First-principles data

DFT-r2SCAN predicts that an O atom (neighbours Ga at 1.85 Å (which has 3 O), Zn at 2.01 Å (4 O), Zn at 2.04 Å (4 O), Zn at 2.12 Å (5 O); 3.21 Å from the defect) at an O vacancy (charge +1; the missing O was bonded to 2 In, 1 Ga and 1 Zn; nearest metals Ga at 1.7 Å, In at 2.4 Å, Zn at 2.6 Å, In at 2.8 Å and Zn at 3.2 Å) in amorphous InGaZnO4 (a-InGaZnO4) (remark: not checked against measurements; a learned potential made the glass; this form is never the stable one in HSE06) has a Fermi contact coupling A_iso of ¹⁷O of -46.2 MHz, a ¹⁷O hyperfine principal value (smallest in magnitude) of -37.1 MHz, an intermediate-magnitude principal value of the ¹⁷O hyperfine tensor of -37.3 MHz and a ¹⁷O hyperfine coupling Azz (largest-magnitude principal value) of -64.0 MHz.